DFT results

DFT-PBEsol gives La-for-Al substitution in the TiN(001)/a-Al2O3/TiN(001) stack (excess O: 5.2 nm⁻²) (3.6 Å from the electrode's outer plane at interface 1, in the amorphous Al2O3, at a site bonded to 1 N + 5 O, 8.6×10¹³ per cm²) (remark: one site in one model; the defect moves or rebonds away from this site; includes a wider rearrangement of the stack; only its sign was checked against measurements) a shift of the electron barrier (positive if the effective work function rises) of -0.88 eV.
r2SCAN+rVV10 predicts that CHF3 on an a-HfO2 surface with an OH density of 6.7 nm⁻² (intact molecule, surface coverage 0.84 nm^-2) (remark: one small patch, and a learned potential made the glass) has a deformation energy of the surface of 0.04 eV, a deformation energy of the adsorbate of 0.02 eV, an interaction energy of the deformed adsorbate and surface of -0.74 eV, a nonlocal dispersion term of the adsorption energy of -0.29 eV, a zero-point energy change on adsorption of 0.02 eV and a highest harmonic wavenumber of the adsorbate of 3150 cm-1.
r2SCAN-D4//ωB97X-D3(BJ) predicts that the gas-phase dissociative ionization e⁻ + TeHEt → TeH + C2H5⁺ + 2 e⁻ (remark: not checked against measurements) has a thermochemical threshold energy at 0 K of 10.22 eV.
r2SCAN+rVV10 gives bis(cyclopentadienyl)cobalt adsorbed on a full inhibitor layer of bis(dimethylamino)dimethylsilane (bound by SiMe2(NMe2)2 + H* → SiC4H12N* + C2H7N; 2.1 per nm²) on non-crystalline SiO2 with 4.1 surface OH groups per square nanometer (1.45 nm² of surface per supercell) (remark: one patch of a glass that a learned potential made; the slab has a lower form) a shortest distance from the molecule's H to the surface's O of 2.48 Å, a height of the precursor's Co above the undisturbed layer's top heavy atom of 1.0 Å and a net Bader charge of the adsorbed molecule of 0.01 e.
transition-state theory on rev-vdW-DF2//r2SCAN+rVV10 gives the reaction [C4H9O3P]H* + MoO2Cl2 → [C4H9O3P]MoO2Cl* + HCl at a full inhibitor layer of butylphosphonic acid (bound by BuPO3H2 + H* → PC4H10O3* + H2; 5.1 per nm²) on Si(100)-(2×1), with one H on each dimer atom (1.18 nm² cell, gas at 10 Pa) (remark: not checked against measurements; a chelated product may be lower; from a constrained structure, not a true saddle; the products lie above the transition state; with estimated vibrations) a log10 of the net rate per site in s⁻¹, ignoring competing reactions (250 °C) of -14.1, a log10 of the net rate per site in s⁻¹, ignoring competing reactions (400 °C) of -10.6 and a log10 of the net rate per site in s⁻¹, ignoring competing reactions (550 °C) of -8.5.
r2SCAN on r2SCAN+rVV10 geometries gives the reaction Si-CH3 + HBr → Si-Br + CH4 of one molecule with one Si-CH3 bond in amorphous Si36N22C28H54 (SiCN:H, [H] = 39 at.%) (a single typical 1.86 Å bond between the attacked Si (bound to 2 N, 2 C) and the leaving C (bound to 3 H, 1 Si, angles to the bond 110°, 111°, 112°)) (remark: not checked against measurements; the glass is a bond-switching model) an energy of the molecule beside the bond before it reacts (relative to the free gas and the empty glass) of 0.03 eV.
rev-vdW-DF2 gives adsorbed Al(CH3)Cl on Al/Ir-terminated IrAl(110) a net Bader charge on the adsorbate of 0.55 e, a work function change on adsorption (one adsorbate per 1.02 nm²) of 0.02 eV and a highest harmonic wavenumber of the adsorbate of 3007 cm-1.
DFT-HSE06 gives P on Al's site in alpha-Al2O3 [R-3c] (charge +1, spin 1/2, about C3 symmetry, nucleus: Al with 6 O at 1.83 to 1.97 Å, 3.67 Å from the atom with the most spin, mean of 3 alike) (remark: this charge is never the stable one; the isotropic part lacks core polarization) an isotropic ²⁷Al hyperfine coupling a of 5.37 MHz and an axial ²⁷Al hyperfine coupling b (A∥ = a + 2b) of 0.91 MHz.
DFT-r2SCAN gives tungsten-doped R3m InGaZnO4 with a dopant concentration of 3.1×10²¹ cm⁻³ (25% of the indium sites) (layered Ga/Zn ordering, periodically repeated neutral impurities, r2SCAN lattice of the pure host crystal, spin-orbit coupling not included) (remark: not checked against measurements; dopant states pin the Fermi level, so the carrier count is an estimate) a magnetic moment per dopant of 2.79 μB, a magnetic moment on W of 2.12 μB and a magnetic moment on W's neighbors of 0.04 μB.
RPBE on rescaled rev-vdW-DF2 geometries predicts that one Ag atom filling a single Si vacancy 0.3 Å beneath the Ni/Si-terminated (111) facet of NiSi (indexed with b < a < c) (remark: the same calculation in rev-vdW-DF2 missed its lab check on pure metals) has a substitution energy (Ag taken from solid Ag, Si returned to solid Si) of 0.82 eV and a segregation energy (from the like site 4.9 Å deep, negative if this site is favored) of -1.00 eV.
DFT-r2SCAN gives LaPt2B [P6222] (r2SCAN-relaxed structure) a ballistic conductance per area (across the (0001) plane) of 0.296 ×10¹⁵ S/m², a ballistic conductance per area (across the (10-10) plane) of 0.222 ×10¹⁵ S/m², a ballistic conductance per area (across the (11-20) plane) of 0.224 ×10¹⁵ S/m² and a ballistic conductance per area (across the (10-11) plane) of 0.250 ×10¹⁵ S/m².
r2SCAN with semicore states gives an O atom (bonded to 3 In and 1 Ga at 1.84 to 2.23 Å) in amorphous oxide of In and Ga in the atomic ratio 1:1 (defect-free quenched configuration #3) (remark: such values missed their lab check; a learned potential made the glass) a quadrupole coupling C_Q of ¹⁷O of -2.53 MHz.
r2SCAN+rVV10 predicts that trichloro(cyclopentadienyl)hafnium adsorbed on a full inhibitor layer of acetic acid (bound by AcOH + NH2* → C2H3O2* + NH3; 4.3 per nm²), less one molecule per cell, on amorphous Si3N4 with 4.3×10¹⁴ cm⁻² NH2 and 4.3×10¹⁴ cm⁻² NH (1.16 nm² of surface per supercell) (remark: one patch of a glass that a learned potential made; the slab has a lower form) has a shortest distance from the molecule's Cl to the surface's H of 2.27 Å, a shortest distance from the molecule's Hf to the surface's N of 2.42 Å, a shortest distance from the molecule's Hf to an inhibitor's O of 2.19 Å, a height of the precursor's Hf above the undisturbed layer's top heavy atom of -0.4 Å and a net Bader charge of the adsorbed molecule of -0.09 e.
transition-state theory with Eckart tunneling on r2SCAN-D4//ωB97X-D3(BJ) predicts that the gas-phase protolysis Pt(acac)2 + HCl → Pt(acac)Cl + Hacac (Hacac: acetylacetone (enol), acac: acetylacetonate) (remark: the same calculation in ωB97M-V missed its lab check on rates) has a log10 of the rate constant in cm³ molecule⁻¹ s⁻¹ (100 °C, high-pressure limit) of -27.0, a log10 of the rate constant in cm³ molecule⁻¹ s⁻¹ (200 °C, high-pressure limit) of -24.0, a log10 of the rate constant in cm³ molecule⁻¹ s⁻¹ (300 °C, high-pressure limit) of -22.0 and a log10 of the rate constant in cm³ molecule⁻¹ s⁻¹ (400 °C, high-pressure limit) of -20.6.
RPBE predicts that ordered Sc-for-Ga substitution (1 per 2 Ga sites) in gallium nitride [P63mc] (wurtzite-type, uncharged GaScN2 cell with P3m1 symmetry, Sc ordered into full (0001) monolayers, shear plane (10-10), shear direction [-12-10], stress-free in all other components) (remark: not checked against measurements; earlier instabilities weren't tested) has an ideal shear strength (first peak of the true stress) of 8.16 GPa, an engineering shear strain at the peak stress of 21 % and a change in the ideal shear strength from the pure host's of -56.1 %.
DFT-r2SCAN predicts that an O atom (bonded to 1 Ga and 3 Zn; to 1 Ga and 2 Zn without the defect; 3.92 Å from the defect) at an O vacancy holding two H (charge +2; as one H on metal and a hydroxyl; the missing O was bonded to 4 Zn; nearest metals Zn at 2.1 Å, Zn at 2.2 Å, Zn at 2.3 Å, Zn at 2.8 Å and Zn at 3.7 Å) in amorphous Ga-Zn oxide (Ga:Zn = 1:5) (remark: such values missed their lab check; a learned potential made the glass; the sign means little, as η is near 1) has a quadrupole coupling C_Q of ¹⁷O of -1.80 MHz and a field-gradient asymmetry η of 0.93.
r2SCAN ΔSCF on r2SCAN+rVV10 geometries predicts that a Cl atom (bonded to Si of the surface) of reacted HCl (split into Cl (on Si) and H (on Ge)) on buckled-dimer Si0.5Ge0.5(100)p(2×2) surface without adsorbates (0.82 nm⁻² coverage) (remark: not checked against measurements; one random arrangement of the alloy; other products may be lower) has a core-level Cl 2p3/2 binding-energy shift (relative to Cl bonded to H in gaseous HCl) of -3.50 eV, an initial-state part of the Cl 2p3/2 shift (relative to Cl bonded to H in gaseous HCl) of -0.22 eV and a final-state (screening) part of the Cl 2p3/2 shift (relative to Cl bonded to H in gaseous HCl) of -3.28 eV.
r2SCAN+rVV10 predicts that lone tungsten adatom on suspended monolayer 1H-MoTe2 with a molybdenum monovacancy (at the minimum-energy position) has a distance from the sheet's mid-plane of 0.00 Å, a Bader charge of W of 0.74 e, a Hirshfeld moment of W of 0.00 μB, a net spin moment of 0 μB and a shortest W-Te distance of 2.72 Å.
PBEsol with a finer k-mesh on r2SCAN+rVV10 geometries predicts that a shorted FeCAP made of (001)-oriented Pca21 ZrO2 and Ir(111) electrodes (8 cation layers thick, fcc Ir strained to match the film, abrupt interfaces, single domain, polarization referenced to cubic fluorite) (remark: the same calculation in HSE06 missed its lab check; the electrode is strained by up to 6.2%) has an electron barrier (interface that the polarization points away from) of 2.26 eV, an electron barrier (interface that the polarization points toward) of 1.99 eV, a hole barrier (interface that the polarization points away from) of 1.60 eV and a hole barrier (interface that the polarization points toward) of 1.87 eV.
PBEsol ΔSCF on r2SCAN+rVV10 geometries predicts that an F atom (bonded to Mo, and to Ti of the surface; one of 3 alike) of intact adsorbed MoF6 on bare (001) surface of C54-TiSi2 (0.64 nm⁻² coverage) (remark: not checked against measurements; the thin slab distorts; the surface is metastable, as it has a lower form; partly dissociated, with a bond stretched by over 18%; at best metastable, as a reacted form is lower; a bond of the surface opens) has a core-level F 1s binding-energy shift (relative to F bonded to Mo in gaseous MoF6, after adding the adsorbate-free surface's work function) of -4.92 eV.
r2SCAN+rVV10 gives a short-circuited thin-film capacitor of (001)-oriented P4mm BaTiO3 contacted by the RuO2 planes of two SrRuO3(001) electrodes (17 cation planes thick, ending in BaO, cubic perovskite SrRuO3 strained to fit the film, abrupt single-domain model, with Sr in place of all the outermost cations at its top interface, polarized toward the top interface, planes counted from the interface that the polarization points away from) (remark: not checked against measurements) an out-of-plane polar cation-anion offset in cation plane 7 of 0.07 Å, an out-of-plane polar cation-anion offset in cation plane 8 of 0.09 Å, an out-of-plane polar cation-anion offset in cation plane 9 of 0.07 Å, an out-of-plane polar cation-anion offset in cation plane 10 of 0.09 Å, an out-of-plane polar cation-anion offset in cation plane 11 of 0.07 Å and an out-of-plane polar cation-anion offset in cation plane 12 of 0.09 Å.
r2SCAN+rVV10 predicts that the reaction Si-H + H2O → Si-OH + H2 of one molecule with one Si-H bond in hydrogenated amorphous silicon, with 10% H (modelled as H12Si108) (at one 1.49 Å bond picked as typical, with the attacked Si bonded to H at 1.49, H at 1.49, Si at 2.30 and Si at 2.30 Å, and the leaving H to 1 Si, with the molecule beside it, before it reacts) (remark: a learned potential made the glass) has a distance from the attacked Si to the leaving H of 1.48 Å, a distance from the attacked Si to the molecule's O of 3.26 Å, a distance from the molecule's O to the transferred H of 0.97 Å and a distance from the leaving H to the transferred H of 2.02 Å.
r2SCAN with semicore states predicts that an O atom (bonded to 4 In at 2.10 to 2.29 Å) in amorphous In2O3 (defect-free, quenched sample 4) (remark: such values missed their lab check; a learned potential made the glass) has a quadrupole coupling C_Q of ¹⁷O of 2.31 MHz.
rev-vdW-DF2 gives the reaction Ir(CH2CHCHCH2)(Cp)* + H* → Ir(CH2CHCHCH2)* + CpH* on Ir(211) (remark: this method puts whole depositions too far uphill) a reaction energy (each species adsorbed separately) of -1.53 eV.
r2SCAN+rVV10//rev-vdW-DF2 predicts that the conversion of adsorbed Rh(CH2CHCH2)(CO)2 and adsorbed oxygen into adsorbed Rh(CO)2 and adsorbed CH2CHCH2O on Rh(111) (remark: this method puts whole depositions too far uphill; the slab's lower magnetic state isn't used) has a reaction energy (each species adsorbed separately) of 0.47 eV.
HISS predicts that an O vacancy filled by one H in amorphous In-Ga-Zn oxide, In:Ga:Zn atomic ratio 3:2:1 (EF at the CBM, chemical potentials referenced to ½O2 and ½H2) (remark: a learned potential made the glass; not checked against measurements) has a standard deviation over sites of the formation energy (charge +1) of 0.30 eV.
r2SCAN-D4//ωB97X-D3(BJ) predicts that the reactant complex of the gas-phase insertion MoO2Cl2 + SiCl2 → MoO2(SiCl3)Cl (singlet) (remark: not checked against measurements) has an enthalpy at 298 K relative to the separated reactants of -53.1 kJ/mol.
DFT-PBEsol predicts that F at the coincidence interface of Ir(111) with Ti(0001) (one solute atom per 1.02 nm², matched at 16:13 surface cells, rotated by 13.9°, Ti strained by 2.7% and 2.7%) (remark: not checked against measurements; an idealized interface, with no sites tried inside the Ti; the interface's composition is only metastable; a lower structure may exist; a lower, rearranged form isn't counted) has a segregation energy from a substitutional site in bulk Ir (negative if bound) (most stable site) of -5.64 eV.
DFT-r2SCAN predicts that an O atom (bonded to 2 In and 2 Zn; 2.64 Å from the defect) at interstitial H (charge +1; as a hydroxyl; nearest metals Zn at 2.5 Å, In at 2.6 Å, Ga at 2.7 Å, In at 2.8 Å and Zn at 2.9 Å) in amorphous In-Ga-Zn oxide (In:Ga:Zn = 1:1:4) (remark: such values missed their lab check; a learned potential made the glass) has a quadrupole coupling C_Q of ¹⁷O of 3.72 MHz and a field-gradient asymmetry η of 0.74.
r2SCAN+rVV10 gives P42/nmc-phase Hf0.5Zr0.5O2 whose cation sites are 3.12% Ba and whose O sites are 1.56% vacant, the vacancies compensating the dopant (εxx = εyy = -1% referred to the polar phase's (111) plane, this phase's own lowest-energy orientation, one SQS realization, Zr16Hf15BaO63) (remark: the tetragonal cell is distorted, and is tetragonal only on average) an effective coordination number of O of 3.4 and a mean bond length of O of 2.144 Å.
LAK on r2SCAN geometries predicts that an O atom (bonded to 3 In and 1 Zn; 2.29 Å from the defect) at interstitial H (charge -1; as H on metal; nearest metals In at 1.9 Å, In at 2.0 Å, In at 2.2 Å, In at 3.2 Å and Zn at 3.3 Å) in amorphous oxide of In and Zn in the atomic ratio 5:1 (remark: such values missed their lab check; a learned potential made the glass; usually not the lowest form at this charge) has a quadrupole coupling C_Q of ¹⁷O of 1.52 MHz.
RPBE ΔSCF on r2SCAN+rVV10 geometries gives a C atom (in CH3Ga; bonded to 3 H and Ga) of reacted GaMe3 (split into CH3Ga (on Mo) and 2 × CH3 (on Mo)) on adsorbate-free Mo(110) (0.89 nm⁻² coverage) (remark: not checked against measurements; other products may be lower) a core-level C 1s binding-energy shift (relative to C bonded to 3 H and Ga in gaseous GaMe3, after adding the adsorbate-free surface's work function) of -1.41 eV.